low-density a-InGaZnO4 model with ρ = 4.75 g·cm⁻³, Ga atom (bonded to 4 O; 3.93 Å from the defect) at an O vacancy (charge +2; the missing O was bonded to 1 In, 1 Ga and 1 Zn; nearest metals In at 2.3 Å, Zn at 2.4 Å, Ga at 2.7 Å, Zn at 2.9 Å and Zn at 3.5 Å) by r2SCAN (remark: such values missed their lab check; a learned potential made the glass; includes a lasting rearrangement of the glass) -> ⁷¹Ga quadrupolar coupling constant C_Q -24.8 MHz, electric-field-gradient (EFG) asymmetry η 0.74